DFT results

trinickel boride (#62) was studied in r2SCAN meta-GGA, where its magnetization M equals 0.00 μB/atom.
TlMgPS4 (#82) was studied in r2SCAN+rVV10, where its magnetization M equals 0.00 μB/atom.
Within r2SCAN+rVV10, MoSiN2S (#156) is found to have a magnetization M of 0.00 μB/atom.
lead palladium oxide (#74) was studied in r2SCAN+rVV10, where its magnetization M equals 0.00 μB/atom.